Formula  Symmetry  System  Theory  Remark  Result
Co4Cu  No. 187  -  HSE06 hybrid DFT  doubtful: the run may have ended in a false, metastable or unconverged electronic or spin state  DOS within ~0.4 eV of E_F 0.421 states/eV per atom; spin polarization around the Fermi energy -47.24 %; largest local spin magnetic moment μ_spin 2.194 μ_B
CaLaPTe  R3m  (11-20) surface, 15.1 Å film  DFT-LDA  -  E_vac − E_VBM 4.1 eV
Ti7AlO12  No. 1  -  r2SCAN meta-GGA  -  average volume per atom 10 Å3/atom
Ga7P4AsSb2  No. 8  neutral v_Ga (site 3 of 7), 28-atom cell  optB86b-vdW  -  calculated E_gap (HOMO-LUMO) 0.000 eV
Al2SnWO8  No. 8  neutral v_Al (site 2 of 2), 36-atom cell  r2SCAN meta-GGA  -  calculated maximum bandgap in the neighbourhood of the Fermi energy 2.401 eV; calculated E_gap (HOMO-LUMO) 0.000 eV
beta-iron monoboride  No. 62  (0 0 1) slab, 7.9 Å film  DFT (PBEsol)  -  ⟨d_NN⟩ 1.910 Å; film thickness t from the outermost nuclear positions 6.939 Å; shortest interatomic distance 1.679 Å
Zr6FeCo5  No. 65  (0 1 0) slab, 6.7 Å film  HISS  -  magnetization M 0.4 Bohr magnetons per atom
LaPdCuSn2  No. 11  (0 1 0) slab, 6.7 Å film  DFT (PBEsol)  -  DOS within ~0.2 eV of E_F 0.779 states/eV per atom
LaGe2NbO8  No. 82  -  r2SCAN meta-GGA  -  a 4.929 Å; length of lattice vector c 11.21 Å
Ba3MgO  No. 221  -  DFT-LDA  -  DOS within ~0.4 eV of E_F 0.885 states/eV per atom
HfZrAg  No. 129  neutral O_i, 24-atom cell  r2SCAN meta-GGA  -  DOS within ~0.4 eV of E_F 0.754 states/eV per atom
TiTaNbIr  No. 216  (1 1 0) slab, 6.7 Å film  r²SCAN+SOC  -  calculated E_gap 0.0 eV
Sr3Au2Al7  No. 12  Sn_Al (7-fold site), 1 in 21  SG4  doubtful: it includes the strain energy of another functional's geometry  substitutional energy -0.3 eV
Ba3In2Ge4  No. 12  (1 1 0) slab, 8.4 Å film  r2SCAN meta-GGA  -  E_vac − E_VBM 2.7 eV
SrLaCu2Sb2  No. 164  (11-20) slab, 8.8 Å film  r²SCAN+SOC  -  DOS within ~0.2 eV of E_F 0.303 states/eV per atom
ordered Cd0.25Zn0.75S0.25Te0.75  No. 25  neutral v_Te (next to 2 Cd and 2 Zn), 32-atom cell, from the pure elements  MS-B86bl  doubtful: it includes the strain energy of another functional's geometry  formation energy E_f 1.8 eV
zinc metagermanate  No. 62  -  HSE06 hybrid DFT  -  calculated maximum bandgap in the neighbourhood of the Fermi energy 3.967 eV; calculated E_gap (HOMO-LUMO) 3.967 eV
InAl4P4As  Imm2  neutral Al vacancy (site 2 of 4), 30-atom cell, from the pure elements  TM  doubtful: it includes the strain energy of another functional's geometry  formation energy E_f 4.3 eV
K2CaSn2S4  No. 12  neutral v_S (5-fold site), 27-atom cell  HSE06 hybrid DFT  doubtful: a label or description may not fit the structure that was computed  average outward displacement of the defect's nearest neighbors -0.495 Å
ordered In0.25Ga0.75P0.25As0.75  No. 160  neutral P_Ga (site 2 of 3), 32-atom cell, from the pure elements  HSE06 hybrid DFT  doubtful: it includes the strain energy of another functional's geometry  formation energy E_f 2.9 eV
Fe7GaAl4  No. 164  Sn_Al (next to 1 Al, 10 Fe and 3 Ga), 1 in 12  DFT (PBEsol)  -  DOS within ~0.4 eV of E_F 0.815 states/eV per atom; spin polarization around the Fermi energy -31.39 %; total spin magnetic moment of the cell 38.36 μ_B; largest local spin magnetic moment μ_spin 2.216 μ_B
Cd4HgZnTe6  No. 8  neutral v_Te (site 1 of 6), 36-atom cell, from the pure elements  DFT (PBEsol)  -  formation energy E_f 2.5 eV
Ti2Ni2Al  P4/mbm  -  SevenNet-l3i5 (machine-learned potential)  -  bulk modulus B_0 150 GPa
MgVN2  No. 166  (10-10) slab, 5.0 Å film  mBEEF  -  magnetization M 0.2 Bohr magnetons per atom